r2SCAN predicts that an added Sn atom in TaN [P-6m2] (having taken the site of one N, which it pushed off) has a net Bader charge of tin of -0.20 e, a magnetic moment on the Sn atom of 0 μB, a defect relaxation volume of 30.3 Å^3, a d$_{min}$(Sn-N) of 2.01 angstrom and a d$_{min}$(Sn-Ta) of 2.46 angstrom.